formula	case	method	remark	result
ZB Al0.75Sc0.25N containing 2.08% gadolinium (cation basis)	stress-free, one quasi-random Al35Sc12GdN48 cell	r²SCAN+rVV10	-	Al effective coordination number 4.0; average length of bonds to Al 1.910 Å; Sc effective coordination number 4.0; average length of bonds to Sc 2.066 Å; Gd effective coordination number 4.0; average length of bonds to Gd 2.206 Å
wurtzite AlN with Zn on 25% of the cation sites and Sn on 25% of the cation sites	stress-free, one quasi-random Al24Zn12Sn12N48 cell	r²SCAN+rVV10	-	Al effective coordination number 3.9; average length of bonds to Al 1.901 Å; Zn effective coordination number 3.9; average length of bonds to Zn 2.031 Å; Sn effective coordination number 3.9; average length of bonds to Sn 2.052 Å
Al–Ce co-doped polar o-phase Hf0.5Zr0.5O2 (Pca2_1) with Al on 12.5% and Ce on 6.25% of cation sites, compensated by vacancies on 3.12% of O sites	stress-free, one quasi-random Hf13Zr13Al4Ce2O62 cell	r²SCAN+rVV10	-	Al effective coordination number 5.2; average length of bonds to Al 1.914 Å; Hf effective coordination number 6.4; average length of bonds to Hf 2.117 Å; Zr effective coordination number 6.4; average length of bonds to Zr 2.131 Å
wz-Al0.75Sc0.25N with Hf and compensating vacancies on 6.25% and 2.08% of the cation lattice sites, respectively	(0001) film at -1% biaxial strain, one quasi-random Al32Sc12Hf3N48 cell	r²SCAN+rVV10	-	Al effective coordination number 4.0; average length of bonds to Al 1.894 Å; Sc effective coordination number 4.0; average length of bonds to Sc 2.074 Å; Hf effective coordination number 4.4; average length of bonds to Hf 2.080 Å
ZB AlN containing 4.17% lutetium (cation basis)	stress-free, one quasi-random Al46Lu2N48 cell	r²SCAN+rVV10	-	Al effective coordination number 4.0; average length of bonds to Al 1.895 Å; Lu effective coordination number 4.0; average length of bonds to Lu 2.122 Å; N effective coordination number 3.9; average length of bonds to N 1.899 Å
monoclinic (P21/c) ZrO2 with Al on 12.5% of the cation sites and compensating vacancies on 3.12% of the O sites	stress-free, one quasi-random Zr28Al4O62 cell	r²SCAN+rVV10	-	Al effective coordination number 5.3; average length of bonds to Al 1.915 Å; Zr effective coordination number 6.5; average length of bonds to Zr 2.128 Å; O effective coordination number 3.2; average length of bonds to O 2.096 Å
wurtzite AlN with 8.33% Ca and 8.33% Ti on the cation sublattice	(0001) film at -1% biaxial strain, one quasi-random Al40Ca4Ti4N48 cell	r²SCAN+rVV10	-	Al effective coordination number 3.9; average length of bonds to Al 1.888 Å; Ca effective coordination number 4.0; average length of bonds to Ca 2.229 Å; Ti effective coordination number 4.0; average length of bonds to Ti 1.930 Å
wurtzite Al0.67Sc0.33N doped with 16.7% In on the cation sites	stress-free, one quasi-random Al24Sc16In8N48 cell	r²SCAN+rVV10	-	Al effective coordination number 4.0; average length of bonds to Al 1.912 Å; Sc effective coordination number 4.0; average length of bonds to Sc 2.085 Å; In effective coordination number 4.0; average length of bonds to In 2.140 Å
rock salt AlN with Zn on 4.17% of the cation sites and Hf on 4.17% of the cation sites	stress-free, one quasi-random Al44Zn2Hf2N48 cell	r²SCAN+rVV10	-	Al effective coordination number 5.9; average length of bonds to Al 2.027 Å; Hf effective coordination number 6.0; average length of bonds to Hf 2.123 Å; Zn effective coordination number 5.9; average length of bonds to Zn 2.135 Å
wurtzite AlN doped with 25% Sc on the cation sites	(0001) film at +2% biaxial strain, one quasi-random Al36Sc12N48 cell	r²SCAN+rVV10	-	Al effective coordination number 4.0; average length of bonds to Al 1.916 Å; Sc effective coordination number 4.0; average length of bonds to Sc 2.095 Å; N effective coordination number 3.8; average length of bonds to N 1.946 Å
rock salt Al0.83Sc0.17N with compensating vacancies on 4.17% of the cation sites and compensating vacancies on 4.17% of the N sites	stress-free, one quasi-random Al38Sc8N46 cell	r²SCAN+rVV10	-	Al effective coordination number 5.6; average length of bonds to Al 2.029 Å; Sc effective coordination number 5.6; average length of bonds to Sc 2.133 Å; N effective coordination number 5.6; average length of bonds to N 2.044 Å
zinc blende AlN co-doped with 16.7% Ca and 16.7% Ti on the cation sites	stress-free, one quasi-random Al32Ca8Ti8N48 cell	r²SCAN+rVV10	-	Al effective coordination number 3.9; average length of bonds to Al 1.906 Å; Ti effective coordination number 3.9; average length of bonds to Ti 1.928 Å; Ca effective coordination number 4.0; average length of bonds to Ca 2.261 Å
calcium-doped cubic rocksalt AlN (18.8% of cation sites) with a compensating nitrogen deficiency of 6.25% of the N sites	stress-free, one quasi-random Al39Ca9N45 cell	r²SCAN+rVV10	-	Al effective coordination number 4.7; average length of bonds to Al 1.981 Å; Ca effective coordination number 5.9; average length of bonds to Ca 2.390 Å; N effective coordination number 4.4; average length of bonds to N 1.993 Å
vacancy-compensated antipolar Pbca-ZrO2 (6.25 cation% Al, 6.25 cation% Y, 3.12% of O sites vacant)	stress-free, one quasi-random Zr28Al2Y2O62 cell	r²SCAN+rVV10	-	Al effective coordination number 5.5; average length of bonds to Al 1.934 Å; Zr effective coordination number 6.6; average length of bonds to Zr 2.139 Å; Y effective coordination number 6.3; average length of bonds to Y 2.270 Å
layered hexagonal Al0.75Sc0.25N doped with 8.33 cat% Ga, held flat	clamped to the wurtzite phase's (0001) plane at +1% biaxial strain, one quasi-random Al32Sc12Ga4N48 cell	r²SCAN+rVV10	-	Al effective coordination number 3.7; average length of bonds to Al 1.873 Å; Ga effective coordination number 3.5; average length of bonds to Ga 1.892 Å; Sc effective coordination number 4.5; average length of bonds to Sc 2.053 Å
wurtzite Al0.75Sc0.25N doped with 16.7% La on the cation sites	(0001) film at +3% biaxial strain, one quasi-random Al28Sc12La8N48 cell	r²SCAN+rVV10	-	Al effective coordination number 3.9; average length of bonds to Al 1.937 Å; La effective coordination number 4.3; average length of bonds to La 2.383 Å; Sc effective coordination number 4.0; average length of bonds to Sc 2.125 Å
monoclinic HfO2 of space group P21/c doped with Al at a 3.12% cation-site fraction and F at a 1.56% anion-site fraction	stress-free, one quasi-random Hf31AlO63F cell	r²SCAN+rVV10	-	Al effective coordination number 5.3; average length of bonds to Al 1.930 Å; Hf effective coordination number 6.7; average length of bonds to Hf 2.123 Å; O effective coordination number 3.4; average length of bonds to O 2.117 Å
zinc-blende phase of Al0.67Sc0.33N in which magnesium substitution for 18.8% of the cations is compensated by vacancies on 6.25% of the nitrogen sublattice	stress-free, one quasi-random Al23Sc16Mg9N45 cell	r²SCAN+rVV10	-	Al effective coordination number 3.7; average length of bonds to Al 1.895 Å; Sc effective coordination number 3.9; average length of bonds to Sc 2.076 Å; Mg effective coordination number 3.3; average length of bonds to Mg 2.036 Å
Al-doped polar orthorhombic (Pca2_1) Hf0.5Zr0.5O2 with Al on 6.25% of cation sites, compensating vacancies on 1.56% and uncompensated vacancies on 1.56% of the O sites	stress-free, one quasi-random Hf15Zr15Al2O62 cell	r²SCAN+rVV10	-	Al effective coordination number 5.0; average length of bonds to Al 1.900 Å; Hf effective coordination number 6.5; average length of bonds to Hf 2.128 Å; Zr effective coordination number 6.5; average length of bonds to Zr 2.135 Å
layered hexagonal AlN doped with 33.3 cat% Gd, held flat	clamped to the wurtzite phase's (0001) plane at +3% biaxial strain, one quasi-random Al32Gd16N48 cell	r²SCAN+rVV10	-	Al effective coordination number 3.6; average length of bonds to Al 1.908 Å; Gd effective coordination number 4.4; average length of bonds to Gd 2.260 Å; N effective coordination number 3.1; average length of bonds to N 1.950 Å
perovskite NdAlO3	stress-free, space group R-3c	r²SCAN+rVV10	not checked against measurements; functionals give different space groups	effective coordination number (ECoN) of Al 6; maximum deviation of aluminum from its ideal crystallographic position 0.00 Å; maximum deviation of oxygen from its ideal crystallographic position 0.25 Å
vacancy-compensated antipolar Pbca-Hf0.5Zr0.5O2 (6.25 cation% Al, 6.25 cation% Ga, 3.12% of O sites vacant)	stress-free, one quasi-random Hf14Zr14Al2Ga2O62 cell	r²SCAN+rVV10	-	Al effective coordination number 5.3; average length of bonds to Al 1.928 Å; Hf effective coordination number 6.7; average length of bonds to Hf 2.123 Å; Zr effective coordination number 6.6; average length of bonds to Zr 2.142 Å
wurtzite AlN with 16.7% Zn and 16.7% Ti on the cation sublattice	(0001) film at +3% biaxial strain, one quasi-random Al32Zn8Ti8N48 cell	r²SCAN+rVV10	-	Al effective coordination number 3.9; average length of bonds to Al 1.914 Å; Zn effective coordination number 3.9; average length of bonds to Zn 2.052 Å; Ti effective coordination number 3.9; average length of bonds to Ti 1.941 Å
layered hexagonal Al0.75Sc0.25N with Si donors on 12.5% of the cation sublattice and compensating metal-site vacancies on 4.17% of it, flat layers imposed	stress-free, one quasi-random Al28Sc12Si6N48 cell	r²SCAN+rVV10	-	Al effective coordination number 4.4; average length of bonds to Al 1.953 Å; Si effective coordination number 3.8; average length of bonds to Si 1.791 Å; Sc effective coordination number 4.8; average length of bonds to Sc 2.099 Å